## RuIr$_2$Co$_2$(10$\bar{1}$0) (space group P$\bar{3}$m1), 9.2 Å thick film
r2SCAN results
net moment: 0.81 μB/atom